Compound	Case	Theory	Remark	Segregation energy from its most stable site in bulk Mo (negative if bound) (most stable site) [eV]
Zn at the Σ19 symmetric tilt GB with boundary plane (116) and tilt axis [1-10] in bcc Mo	1.63 solute atoms per nm²	PBEsol	the same calculation in r2SCAN missed its lab check	-0.96